Relaxed structures from a DFT study of rutile TiO2; (100) film strained 25% of the way to the lattice of IrO2

They can include metastable forms, forms that only their symmetry keeps from distorting, and reference structures, such as a clean host or a free molecule. Many lattices were held, and may come from another functional. Learned potentials proposed many of the starting structures, and made any amorphous part.

A crystal, started in the rutile structure (TiO2), relaxed in r2SCAN+rVV10 while clamped as a (100) film:
{"group": "C2", "cell": {"a": 9.113, "b": 12.012, "c": 6.444, "beta": 134.99}, "sites": [["O", "4c", 0.0545, 0.128, 0.8045], ["O", "4c", 0.0545, 0.378, 0.8046], ["O", "4c", 0.0547, 0.878, 0.8048], ["O", "4c", 0.0548, 0.6279, 0.8049], ["O", "4c", 0.2499, 0.753, 0.6952], ["O", "4c", 0.2499, 0.003, 0.6951], ["O", "4c", 0.2499, 0.503, 0.6954], ["O", "4c", 0.25, 0.253, 0.6954], ["Ti", "4c", 0.2461, 0.2533, 0.9967], ["Ti", "4c", 0.2468, 0.6283, 0.4987], ["Ti", "4c", 0.2481, 0.8783, 0.4953], ["Ti", "4c", 0.249, 0.0033, 0.9959]]}

A crystal, started in the rutile structure (TiO2), relaxed in LDA while clamped as a (100) film:
{"group": "Pnnm", "cell": {"a": 4.522, "b": 4.524, "c": 2.974}, "sites": [["O", "4g", 0.1957, 0.3045, 0], ["Ti", "2d", 0, 0.5, 0.5]]}
